Within GGA-PBEsol, AlB2N2As (space group P3m1, #156) is found to have an E_form of -0.43 eV atom⁻¹.
Within GGA-PBEsol, Fe2PdPt6 (space group C2/m) is found to have an E_form of -0.14 eV atom⁻¹.
Within PET-OMat-S (machine-learned potential), Pb2CdSnTe4 (space group Imma, #74) (ordered, space group Imma, 62% unlike pairs) is found to have an E_form of -0.35 eV atom⁻¹.
Within HSE, AgAlSe2 (space group P3m1) is found to have an E_form of -0.68 eV atom⁻¹.
ZrGe3O8 (space group C2/m) was studied in WC (remark: doubtful: it includes the strain energy of another functional's geometry), where its E_form equals -2.11 eV atom⁻¹.
Within rMS-RPBEl, TaMoCo3Ni3 (space group Amm2, #38) (remark: doubtful: it includes the strain energy of another functional's geometry) is found to have an E_form of -0.15 eV atom⁻¹.
Within GGA-PBEsol, Au3Ag4Cu2Bi3 (space group P3m1, #156) is found to have an E_form of 0.22 eV atom⁻¹.
Within optB88-vdW, LaOs2Zn2C (space group P4/mmm) is found to have an E_form of -0.21 eV atom⁻¹.
MnTaMoIr (space group P-43m, #215) was studied in rVV10, where its E_form equals -0.18 eV atom⁻¹.
Within r²SCAN, YAlB2O6 (space group R-3, #148) is found to have an E_form of -3.21 eV atom⁻¹.
AgAu5P (space group P4/mmm) was studied in OFR2, where its E_form equals 0.08 eV atom⁻¹.
Within HSE, CsRbBr2F4 (space group R-3m, #166) is found to have an E_form of -1.79 eV atom⁻¹.